First-principles data

Calculations on amorphous silicon-tellurium-selenium (32 at.% Si, 63 at.% Te and 5 at.% Se) with r2SCAN+rVV10 (remark: a learned potential made the glass) yield a specific mass of 4.33 g/cm3.

Calculations on amorphous Hf75Si17Zr8 oxide with r2SCAN+rVV10 (remark: a learned potential made the glass) yield a gravimetric density of 7.942 g/cm3, a Young's modulus (Y) of 131.331 GPa, a mean cation coordination number of 6.040, an average bond length d_avg of 2.054 Å and a ΔEf of -3.582 eV/atom.

Calculations on a-Si24.8Zn8.6Ca4.1O62.4 with r2SCAN+rVV10 (remark: a learned potential made the glass) yield a gravimetric density of 2.917 g/cm3, a Young's modulus (Y) of 69.244 GPa, a mean cation coordination number of 4.212, an average bond length d_avg of 1.822 Å and a ΔEf of -2.757 eV/atom.

With r2SCAN+rVV10, we obtain for a-Si24.7Al6.1Mg5.3Zr4.5O32.7N26.7 (remark: a learned potential made the glass) a specific mass of 3.21 g/cm3.